First-principles data

When a complex of a substitutional niobium impurity at the hafnium site and a substitutional sulfur impurity at the oxygen site (Nb<sub>Hf</sub>–S<sub>O</sub>) in monoclinic HfO<sub>2</sub> (charge -1, spin 1, on the O site with 3 Hf at a mean 2.08 Å, about C1 symmetry, nucleus: Hf with 6 O at 2.03 to 2.26 Å and 1 S at 2.53 Å, 3.48 Å from the atom with the most spin) is calculated with HSE06 hybrid DFT (remark: hardly checked against measurements for such a metal; the isotropic part lacks core polarization), the principal ¹⁷⁷Hf hyperfine value (smallest in size) is 13.2 MHz, the principal ¹⁷⁷Hf hyperfine value (middle in size) is 13.6 MHz and the principal ¹⁷⁷Hf hyperfine value (largest in size) is 14.6 MHz.

When a complex of a substitutional aluminum impurity at the zirconium site and a substitutional tungsten impurity at the hafnium site (Al<sub>Zr</sub>–W<sub>Hf</sub>) in ordered Hf<sub>0.5</sub>Zr<sub>0.5</sub>O<sub>2</sub> (Pc) (polar orthorhombic phase, Hf and Zr in alternate (001) planes, charge 0, spin 1/2, about C1 symmetry, nucleus: Hf with 7 O at 2.06 to 2.30 Å, 3.44 Å from the atom with the most spin) is calculated with HSE06 hybrid DFT (remark: hardly checked against measurements for such a metal; the isotropic part lacks core polarization), the principal ¹⁷⁷Hf hyperfine value (smallest in size) is 15.3 MHz, the principal ¹⁷⁷Hf hyperfine value (middle in size) is 15.9 MHz and the principal ¹⁷⁷Hf hyperfine value (largest in size) is 18.3 MHz.